When MgTi3O4 in P-1 is calculated with r²SCAN+U, the formation enthalpy is -2.7 eV per atom.

We ran DFT-r2SCAN on Ti2W3C3 in C2/m, no. 12 and found that its formation enthalpy is -0.5 eV per atom.

When anti-K2NiF4-type Ca4As2O is calculated with r²SCAN+rVV10, the shear modulus μ is 47 GPa and the E-modulus is 113 GPa.

Experiment gives MgGa2O4 (inverse spinel, Fd-3m) a density of 5.33 g/cm³. We ran DFT-r2SCAN on inverse spinel magnesium gallium oxide in Imma, no. 74 and found that its volumetric mass density is 5.35 g/cc and its cohesive energy of the solid is 5.07 eV per atom.

We ran r²SCAN+U on the (100) face of hollandite-type manganese(IV) oxide and found that its specific surface energy is 1.0 J m-2.

We ran r²SCAN+U on Li2NiAlCrO5 in R3m, no. 160 and found that its energy lowering from the most stable collinear to a spiral spin structure is 0.0 meV per magnetic atom, its spin-spiral rotation angle per unit length is 0 ° per nm and its deviation from collinearity of the nearest mutually rotated spins in the spin spiral is 0.00 deg.

We ran DFT-r2SCAN on YNiRuIrPdZn in Cm, no. 8 and found that its volumetric mass density is 10.91 g/cc, its E_compound − E_competing phases is 94 meV per atom, its cohesive energy of the solid is 5.08 eV per atom and its density of states at the Fermi level is 0.65 per eV per atom.

We ran r²SCAN+rVV10 on BiFeMoSbO7 in Cc, no. 9 and found that its volumetric mass density is 6.80 g/cc, its E_compound − E_competing phases is 62 meV per atom and its cohesive energy of the solid is 4.96 eV per atom.

We ran r²SCAN+U on Li2MnGeO4 in Pmn21 and found that its bulk modulus B0 is 88 GPa.

When palladium(II) disulfate in I4/m, no. 87 is calculated with DFT-HSE06, the computed smallest direct gap is 2.38 eV and the computed Eg^SOC is 2.39 eV.

When BaNi2TiO6 in Cm, no. 8 is calculated with r²SCAN+U, the computed E_gap is 0.2 eV.

When CoTi2WN5 in P1 is calculated with DFT-r2SCAN, the atomic volume is 11 A^3/atom.